Simulation summary

According to r²SCAN+rVV10, triclinic C$_{24}$H$_{16}$FeN$_{10}$Se$_2$ (P$\bar{1}$, no. 2) has an occupation n_3d per Fe atom of 6.5, a Fe 3d-band center vs. VBM (occupied states) of -1.18 eV, an occupation n_2p per C atom of 2.5, a C 2p-band center vs. VBM (occupied states) of -6.03 eV, an occupation n_2p per N atom of 3.1 and a N 2p-band center vs. VBM (occupied states) of -5.83 eV.

According to r2SCAN, U2V2O11 (P21/c) has an occupation n_2p per O atom of 4.5 and an O 2p-band center vs. VBM (occupied states) of -2.31 eV.